First-principles data

[r2SCAN+rVV10] Fm-3m SnTe(100) on P4mm BaTiO3(100): work of separation = 0.569 J m⁻², shortest interatomic distance across the interface = 2.20 Å, interface dipole barrier = 0.186 eV
[r2SCAN+rVV10] film of cubic V(100) on monoclinic ZrO2(110) (remark: this method failed a lab check: work of separation): work of separation = 2.21 J m⁻²
[r2SCAN+rVV10] film of hexagonal Mo2GaC(0001) on orthorhombic Ni2Si(100): work of separation = 4.68 J m⁻², shortest interatomic distance across the interface = 2.40 Å, Φ(Mo2GaC) − Φ(Ni2Si) = 0.186 eV
[r2SCAN+rVV10] film of cubic SrTl(100) on tetragonal CuPN2(110), fit 3 (remark: this method failed a lab check: work of separation): work of separation = 2.39 J m⁻²